crystal & space group & case & theory & remark & DOS within ~0.4 eV of EF [states/eV per atom] \\
\hline
Ru2Co3Si10 & I4/mmm, #139 & - & DFT-PBE & - & 0.436 \\
Hf2ZrNbS8 & P-42m, #111 & at 5 GPa & DFT (LDA) & doubtful & 0.362 \\